Simulation summary

The (3$\bar{1}$$\bar{2}$4) facet of RbPb$_{12}$MoS$_{14}$ (R$\bar{3}$, no. 148) was studied in r²SCAN+rVV10, where its surface energy equals 0.40 J/m2.
Within r2SCAN, NdMg$_2$P$_2$ (P$\bar{3}$m1, no. 164) is found to have a density of 3.92 g/cm³, an energy above competing phases of 13 meV/atom and a states at Fermi level of 0.27 per eV per atom.